When a Ni interstitial defect in monoclinic HfO2 (No. 14) (spin state with total moment 1 μB for defect charge +1 and 0 μB for defect charge 0) is calculated with DD-r2SCAN, the mass-weighted displacement ΔQ between the charge states (+1/0) is 10.32 amu^½ Å and the largest displacement of an atom between the charge states (+1/0) is 1.21 Å.
When a defect pair of Ga-site Be and an As vacancy defect in zinc-blende GaAs (spin state with total moment 1 μB for defect charge -1 and 0 μB for defect charge -2) is calculated with DD-r2SCAN (remark: one charge is never the lowest (negative U); the pair isn't bound at some charges), the mass-weighted displacement ΔQ between the charge states (-1/-2) is 8.50 amu^½ Å and the largest displacement of an atom between the charge states (-1/-2) is 0.75 Å.
When Si-site Zn in 3C-SiC (spin state with total moment 2 μB for defect charge 0 and 1 μB for defect charge -1) is calculated with HSE06 hybrid DFT, the mass-weighted displacement ΔQ between the charge states (0/-1) is 0.95 amu^½ Å and the largest displacement of an atom between the charge states (0/-1) is 0.09 Å.
We ran DD-r2SCAN on P on Si's site next to Sn on Si's site in α-quartz SiO2 (P3221) (net spin 1 μB at charge 0 and 0 μB at charge -1, in a metastable form at charge -1) and found that its mass-weighted displacement ΔQ between the charge states (0/-1) is 4.57 amu^½ Å and its largest displacement of an atom between the charge states (0/-1) is 0.53 Å.
When N_O near the SiO2/Al0.25Ga0.75N heterointerface on the polar faces (1.3 Å into amorphous SiO2 from interface 1 (metal-polar Al0.25Ga0.75N(0001)/SiO2), site bonded to 1 Ga and 2 Si) is calculated with HSE06 hybrid DFT (remark: one site in one model; this method missed its lab check; includes rebonding), the mass-weighted displacement ΔQ between the charge states (+1/0) is 4.8 amu^½ Å.
We ran HSE06 hybrid DFT on a defect pair of Ga-site Be and a Ga vacancy defect in hexagonal GaN (total magnetization (μB): 1 for q = +1, 0 for q = 0, metastable minimum for q = 0) (remark: the same atoms are lower as another defect) and found that its mass-weighted displacement ΔQ between the charge states (+1/0) is 1.63 amu^½ Å and its largest displacement of an atom between the charge states (+1/0) is 0.12 Å.
We ran r2SCAN meta-GGA on Pt on Ga's site in zinc-blende GaP (F-43m) (net spin 0 μB at charge -1 and 1 μB at charge -2) (remark: the spin is unsure) and found that its mass-weighted displacement ΔQ between the charge states (-1/-2) is 4.04 amu^½ Å and its largest displacement of an atom between the charge states (-1/-2) is 0.19 Å.
We ran HSE06 hybrid DFT on O-site As in wurtzite ZnO (spin state with total moment 2 μB for defect charge +1 and 1 μB for defect charge 0) and found that its mass-weighted displacement ΔQ between the charge states (+1/0) is 2.80 amu^½ Å and its largest displacement of an atom between the charge states (+1/0) is 0.21 Å.
When Os on Ge's site in rutile GeO2 (P42/mnm) (net spin 0 μB at charge +2 and 1 μB at charge +1) is calculated with HISS (remark: a lower electronic state was found), the mass-weighted displacement ΔQ between the charge states (+2/+1) is 0.97 amu^½ Å and the largest displacement of an atom between the charge states (+2/+1) is 0.06 Å.
When a W interstitial defect in corundum (Al2O3) (spin state with total moment 1 μB for defect charge +5 and 0 μB for defect charge +4) is calculated with r2SCAN meta-GGA (remark: one charge is never the lowest (negative U); the same atoms are lower as another defect; it has rearranged away from the named sites; an unsure charge correction), the mass-weighted displacement ΔQ between the charge states (+5/+4) is 4.64 amu^½ Å and the largest displacement of an atom between the charge states (+5/+4) is 0.82 Å.
We ran r2SCAN meta-GGA on interstitial Zr in monoclinic ZrO2 (spin state with total moment 1 μB for defect charge +3 and 0 μB for defect charge +2) and found that its mass-weighted displacement ΔQ between the charge states (+3/+2) is 2.14 amu^½ Å and its largest displacement of an atom between the charge states (+3/+2) is 0.14 Å.
We ran HISS on a defect pair of a substitutional As dopant and a F interstitial defect in diamond cubic Si (No. 227) (spin state with total moment 0 μB for defect charge +2 and 1 μB for defect charge +1) (remark: one charge is never the lowest (negative U); the pair isn't bound at some charges) and found that its mass-weighted displacement ΔQ between the charge states (+2/+1) is 1.80 amu^½ Å and its largest displacement of an atom between the charge states (+2/+1) is 0.23 Å.
We ran DD-r2SCAN on La-site Ni in hexagonal La2O3 (spin state with total moment 5 μB for defect charge +2 and 4 μB for defect charge +1) (remark: the same atoms are lower as another defect; the spin is unsure) and found that its mass-weighted displacement ΔQ between the charge states (+2/+1) is 5.36 amu^½ Å and its largest displacement of an atom between the charge states (+2/+1) is 0.63 Å.
When O-site Se in β-Ga2O3 (at the O site with 3 Ga neighbors (average distance 1.91 Å), spin moment 1 μB in the +3 charge state and 0 μB in the +2 charge state) is calculated with DD-r2SCAN (remark: one charge is never the lowest (negative U)), the mass-weighted displacement ΔQ between the charge states (+3/+2) is 3.39 amu^½ Å and the largest displacement of an atom between the charge states (+3/+2) is 0.21 Å.
When W on Hf's site next to interstitial H in HfZrO4 (Pc) (net spin 0 μB at charge +3 and 1 μB at charge +2) is calculated with HSE06 hybrid DFT (remark: the pair isn't bound at some charges), the mass-weighted displacement ΔQ between the charge states (+3/+2) is 2.04 amu^½ Å and the largest displacement of an atom between the charge states (+3/+2) is 0.14 Å.
We ran HSE06 hybrid DFT on Co on Mg's site in MgO (Fm-3m) (net spin 0 μB at charge +1 and 1 μB at charge 0, in a metastable form at charge 0) (remark: the spin is unsure; a lower electronic state was found) and found that its mass-weighted displacement ΔQ between the charge states (+1/0) is 1.45 amu^½ Å and its largest displacement of an atom between the charge states (+1/0) is 0.16 Å.